{"compound": "Rb₂TeBr₄I₂", "space_group": "I4/m", "method": "HISS", "θD^el [K]": 95.23}
{"compound": "Cs₂AcLaSe₄", "space_group": "P2/m", "method": "DFT (PBEsol)", "θD^el [K]": 182.3}
{"compound": "Ti₂TaAl₅", "space_group": "Pmm2", "method": "DFT (PBEsol)", "θD^el [K]": 519.5}
{"compound": "Mn₆Al₂GaSi₃", "space_group": "Immm", "method": "MACE-MPA-0 (machine-learned potential)", "θD^el [K]": 458.4}
{"compound": "ScCd₂", "space_group": "P6/mmm", "method": "DFT (PBEsol)", "θD^el [K]": 280.8}
{"compound": "MgAu₂Al", "space_group": "P4/mmm", "method": "r2SCAN meta-GGA", "θD^el [K]": 226.3}
{"compound": "B₂NP", "space_group": "Pmn2₁", "method": "PET-OMAD-S (machine-learned potential)", "θD^el [K]": 1204}
{"compound": "TiTa₂Mo", "space_group": "Fm3̄m", "method": "DFT (PBEsol)", "θD^el [K]": 290.9}
{"compound": "InAl₃N₂As₂", "space_group": "Cm", "method": "MACE-MPA-0 (machine-learned potential)", "remark": "doubtful: it relaxed to a cell whose proportions differ from the given one's by over 8%", "θD^el [K]": 277.3}
{"compound": "CaAg2Se2", "space_group": "P-3m1", "method": "DFT-LDA", "θD^el [K]": 242.7}
{"compound": "Pb2HgSSe2", "space_group": "Imm2", "method": "DFT-LDA", "θD^el [K]": 154.3}
{"compound": "MnMg₃Se₄", "space_group": "P4̄2m", "method": "DFT (PBEsol)", "θD^el [K]": 227.4}